Simulation summary

Compound & Symmetry & Case & experiment & Functional & Formation energy per atom [eV per atom] \\
\hline
L12 MnPd3 & Pm-3m & - & - & DFT (r2SCAN) & -0.36 \\
rhombohedral BaTiO3 & - & - & BaTiO3 (P4mm): formation enthalpy -1659.8 kJ/mol (298 K) & DFT (r2SCAN) & -3.41 \\
W2Al3Ge & P1, triclinic & - & - & DFT (r2SCAN) & -0.09 \\
Cs7MgPd4I24 & Cm, monoclinic & - & - & DFT (r2SCAN) & -0.89 \\
Mg23Zn8ReTe32 & P-42m & - & - & r2SCAN+rVV10 & -0.80 \\
rock salt ZnSe & - & - & ZnSe (F-43m): formation enthalpy -163.18 kJ/mol & DFT (r2SCAN) & -0.53 \\
Sb4Te3Se3 & R3m, rhombohedral & - & - & rev-vdW-DF2 & -0.20 \\
Lu7TiTa8O32 & C2, monoclinic & - & - & r2SCANh & -3.50 \\
Nd4RuAl & F-43m & - & - & r2SCAN+rVV10 & -0.29 \\
ZrNbP & Pnma, orthorhombic & - & - & DFT (r2SCAN) & -1.20 \\
LaScSb & I4/mmm, tetragonal & - & - & DFT (r2SCAN) & -1.04 \\
La3AlC3 & P2_1/c, monoclinic & no spin & - & DFT (r2SCAN) & -0.19 \\
HfTaGe & I4/mmm, tetragonal & - & - & DFT (r2SCAN) & -0.63 \\
Nb36B23S & Pmm2, orthorhombic & no spin & - & DFT (r2SCAN) & -0.71 \\
HfTi2C3 & P-3m1, trigonal & - & - & DFT (r2SCAN) & -0.97 \\
LiPN2 & I-42d & - & - & r2SCAN+rVV10 & -1.01 \\
HoGa2 & P6/mmm, hexagonal & - & - & DFT (r2SCAN) & -0.75 \\
Ca4Au3Bi & Pmm2, orthorhombic & - & - & r2SCAN+rVV10 & -0.82 \\
Hf6Ni8Be15 & Fm-3m, cubic & - & - & DFT (PBEsol) & -0.42 \\
Cu2HgGeSe3S & Cm, monoclinic & - & - & r2SCAN+rVV10 & -0.31 \\
cubic CaMn7O12 & - & - & - & DFT (r2SCAN) & -2.23 \\
SnGe11N16 & Pm, monoclinic & - & - & r2SCANh & -0.13 \\
TaNiB & Cmcm, orthorhombic & - & - & DFT (r2SCAN) & -0.64 \\
La3AgSnS7 & P6_3, hexagonal & - & - & DFT (r2SCAN) & -1.76 \\